A 2D sheet of stannic sulfide (+2% in-plane biaxial strain) was studied in SCAN, where its energy relative to the unstrained cell equals 8.948 meV/atom and its mean in-plane stress, positive in tension equals 1.815 N/m.
Ru7Ni in Pmmm, no. 47 was studied in PBEsol, where its formation energy equals 0.13 eV/atom.
Within rev-vdW-DF2, Hf2Sn3Se10 in C2/m, no. 12 is found to have a volume of 25.9 Å³/atom.
Zn4AlGaO7 in P63/mmc (+3% biaxial strain in the (0001) plane) was studied in PBEsol, where its calculated band gap equals 1.20 eV.
CdSiN2 in R-3m, no. 166 was studied in revTPSS, where its volume equals 15.5 Å³/atom.
Within r2SCAN, BaZrAs2 in P6_3/mmc, no. 194 (+1% (10-10) biaxial strain) is found to have a volume of 27.1 Å³/atom.
Within CHGNet 0.3.0+D3(BJ) (machine-learned potential), InBiTa2O8 in I-4, no. 82 is found to have a lowest optical phonon at the zone centre (negative if imaginary) of -78.82 cm⁻¹.
Within HISS, IrCo2PtAl4 in R-3m, no. 166 is found to have a net magnetic moment of 0.32 μB/atom.
Within PBEsol+DMFT, VMo3S7Se in Cm, no. 8 is found to have a largest lasting moment of a d shell in the paramagnet of 0.265 μB, a largest instantaneous moment of a d shell of 1.791 μB and a mass enhancement of the quasiparticles of 1.190.
Within r2SCAN, Hf4MnRh3 in P4/mmm (+2.4% uniaxial strain along [110], other dimensions held) is found to have a mean distance to the nearest neighbour of 2.767 Å, a shortest distance from Hf to its first shell of neighbours of 2.752 Å and a longest distance from Hf to its first shell of neighbours of 3.294 Å.
Within MACE-MPA-0 (machine-learned potential), Ba2HfBiO6 in P-1, no. 2 (-2.4% (010) biaxial strain) is found to have a volume of 15.6 Å³/atom.
Mo2TaVSe8 in Pmm2, no. 25 was studied in rVV10, where its volume equals 21.6 Å³/atom.
ZnInPTe in R3m was studied in PBEsol, where its volume equals 26.5 Å³/atom.
Hf3Nb3Pt2 in Pmm2, no. 25 ([010] axis strained by -4.5%, remaining dimensions unchanged) was studied in vdW-DF2, where its density of states within about 0.2 eV of the Fermi level equals 0.716 states/eV per atom, its energy relative to the unstrained cell equals 39.56 meV/atom and its uniaxial stress, positive in tension equals -15.00 GPa.
Zr4N3 in C2/m was studied in PBEsol, where its volume equals 13.5 Å³/atom.
Within PBEsol+D3, CaMgLa2O5 in Immm, no. 71 (remark: doubtful) is found to have a hole mass (harmonic mean over directions) of 1.311 m_e.